Calculated properties

r²SCAN+rVV10 run on amorphous SiO2 with 4.1 F per nm², ligand transfer F* + HI → I* + HF, which hands I to a top Si atom (originally bonded to 3 O and 1 F), 1.45 nm² cell (remark: one patch of a glass that a learned potential made; the surface is metastable, as it has a lower form) finished: Bader charge of the reacting Si at the TS = 3.20 e, Bader charge of the reacting F at the TS = -0.79 e, Bader charge of the reacting H at the TS = 0.59 e, Bader charge of the reacting I at the TS = -0.46 e